DFT results

When the aqueous cleavage of the Si-O bond of Si-OH at a corner of the cube Si8O12, whose other corners bear H (a cluster model of SiO2) by HF with H3O⁺ (3 further explicit waters, etchant at 1 mol/L, its parts already together, associative path) is calculated with ωB97M-V/SMD//B3LYP-D4 (remark: this method missed its lab check; the change with temperature is unreliable), the overall free-energy barrier ΔG‡ (80 °C, largest climb from the reactants or any earlier minimum) is 83.1 kJ mol⁻¹ and the lg(k/s⁻¹) per bond from Eyring theory at 80 °C and c(preassociated etchant) = 1 mol/L is 0.6. When oxygen vacancy (V_O) in the vicinity of the Si4O5N2/Si(001) interface (0.6 Å into the amorphous Si4O5N2 from interface 1, at a site bonded to 2 Si) is calculated with HISS (remark: one site in one model; shallow levels aren't counted), the charge state of lowest formation energy over the whole Si band gap is 0.00 e. When an In atom (neighbours O at 2.03, 2.12, 2.19 and 2.20 Å; nearest metal Ga at 3.16 Å; 3.3 Å from the defect) with the most spin in its sphere at an O vacancy holding one H (charge 0; as H on metal; the missing O was bonded to 1 In and 2 Ga; nearest metals Ga at 1.9 Å, In at 2.1 Å, Ga at 2.6 Å, Zn at 2.7 Å and In at 3.3 Å) in amorphous mixed oxide of indium, gallium and zinc in the atomic proportions 1:2:1 is calculated with HSE06 on r²SCAN geometries (remark: a learned potential made the glass; this form is never the stable one in HSE06), the l = 0 component of the spin population in the atom's PAW augmentation sphere is 0.084 electrons, the atomic p spin population (PAW sphere) is 0.083 electrons and the on-site d spin population (PAW sphere) is 0.010 electrons. We ran transition-state theory on optB88-vdW//r²SCAN+rVV10 on the reaction [C4H11O3P]* + Ru(tmm)(CO)3 → [C4H11O3P]Ru(tmm)(CO)2* + CO (Ru(tmm)(CO)3 = tricarbonyl(trimethylenemethane)ruthenium) at a full inhibitor layer of butylphosphonic acid (bound by BuPO3H2 → PC4H10O3* + ½ H2; 5.7 per nm²) on clean Ru(0001) surface (1.57 nm² cell, gas at 10 Pa) (remark: not checked against measurements; from a constrained structure, not a true saddle; the reference layer relaxed to a lower form; with estimated vibrations) and found that its log10 of the rate constant from the adsorbed state in s⁻¹ at 250 °C is -50.8. We ran r²SCAN+rVV10 on single Sn atom on free-standing graphene with a six-atom vacancy (one ring removed) whose 6 edge atoms are each terminated by one H (remark: not checked against measurements) and found that its penetration barrier through the sheet from the landing site is 1.73 eV. We ran DD-PBE0 on one N atom replacing one O atom in amorphous Ga-Zn oxide (Ga:Zn atomic ratio 1:2) (at an O site originally bonded to Zn at 1.95 Å, Zn at 1.97 Å, Zn at 2.00 Å, Zn at 2.02 Å, Fermi level at the conduction band minimum, against ½N2 and ½O2) (remark: a learned potential made the glass; not checked against measurements, and a related check on crystals missed; a single hole may be bound too weakly; one site in one model) and found that its energy required to form the defect in charge state 0 is 4.44 eV. We ran r²SCAN+rVV10 on rescaled PBEsol geometries on the ledge along [1-11] on the (110)-oriented surface of W [Im-3m] (unreconstructed, one layer high) (remark: this method missed its lab check) and found that its formation energy per unit step length extrapolated to the non-interacting step limit from terrace widths between 6.4 and 14.2 Å is 214.2 meV/Å. When C2(ads) on CoSi2(111) with Si termination is calculated with rev-vdW-DF2, the q_ads (Bader) is -1.67 e, the change in work function due to adsorption of one adsorbate per 1.12 nm² is 0.09 eV and the highest harmonic vibrational frequency of the adsorbate is 1737 cm⁻¹. When gaseous LaCl2(OMe) (name: dichloro(methoxo)lanthanum) is calculated with ωB97M-V without VV10//ωB97X-D3(BJ) (remark: not checked against measurements), the mean static electronic polarizability volume α′ is 13.4 Å3. When a pair of neutral Li and Os atoms in vacuum (lowest electronic state found, relative to the separate atoms) is calculated with scalar-relativistic Hartree-Fock (remark: not checked against measurements; lacks spin-orbit coupling, which matters here), the interaction potential at an internuclear distance of 1.3 Å is 9.027 eV, the interaction potential at an internuclear distance of 1.4 Å is 6.263 eV, the interaction potential at an internuclear distance of 1.5 Å is 4.407 eV, the interaction potential at an internuclear distance of 1.6 Å is 3.102 eV, the interaction potential at an internuclear distance of 1.8 Å is 1.444 eV and the interaction potential at an internuclear distance of 2 Å is 0.546 eV. When gaseous SnMe3(NMe2) is calculated with PBE0-D3(BJ), the shortest Sn-C bond in the coordination sphere of the central atom is 2.140 angstrom, the largest Sn-C separation between central Sn and a ligand C is 2.152 angstrom, the Sn-N internuclear separation (center-ligand) is 2.046 angstrom, the intrinsic atomic orbital charge on the central Sn is 1.27 e and the QTAIM charge on the central Sn is 1.74 e. When one F atom replacing one O atom in amorphous Ga-Zn oxide (Ga:Zn atomic ratio 1:5) (at an O site originally bonded to Ga at 1.84 Å, Zn at 1.96 Å, Zn at 2.06 Å, Zn at 2.15 Å) is calculated with r2SCAN (remark: a learned potential made the glass; not checked against measurements; one site in one model), the V_O filling energy per ½F2 (charge 0 vacant, +1 occupied, εF at the CBM, negative if energy is released) is -4.28 eV and the V_O filling energy per ½F2 (charge +2 vacant, +1 occupied, εF at the CBM, negative if energy is released) is -5.36 eV. When the WF4⁻ + NH2 channel of dissociative attachment to WF4(NH2) in the gas phase is calculated with ωB97M-V//ωB97X-D3(BJ) (remark: not checked against measurements), the thermochemical threshold at 0 K is 1.52 eV. When a C atom (in C5HF6O2, which has no bond to the surface; bonded to O and 2 C; one of 2 alike) of reacted hexafluoroacetylacetone (enol) (split into C5HF6O2 (with no bond to the surface) and H (on N)) on amorphous Si3N4 bearing 4.3 NH2 groups and 4.3 NH groups per square nanometer (coverage 0.86 per nm²) is calculated with PBEsol ΔSCF on r²SCAN+rVV10 geometries (remark: its lab check passed, but had no case like this; one small patch, and a learned potential made the glass; the surface is metastable, as it has a lower form; other products may be lower; less sure, as electrons probably drifted into a level that the hole pulls down), the C 1s core-electron binding energy (CEBE) from the adsorbate-free substrate's vacuum level on a scale anchored to one measured line is 291.09 eV. We ran transition-state theory on ωB97M-V//PBE0-D3(BJ) on the gas-phase reaction Sn(NMe2)4 + H2O → Sn(NMe2)3(OH) + HNMe2 (remark: not checked against measurements; the reactants first form a complex; the barrier from the reactants' complex may be much higher) and found that its log10 of the pseudo-first-order rate coefficient (s⁻¹) at 200 °C under 100 Pa of the co-reactant is 2.7, its log10 of the pseudo-first-order rate coefficient (s⁻¹) at 300 °C under 100 Pa of the co-reactant is 2.7 and its log10 of the pseudo-first-order rate coefficient (s⁻¹) at 400 °C under 100 Pa of the co-reactant is 2.8. We ran r²SCAN with HSE06 band edges on Ga_Ge in GeSi3 [P-4m2] (an ordered alloy) (remark: this method missed its lab check) and found that its highest stable charge state is 0.00 e and its lowest stable defect charge state is -1 e.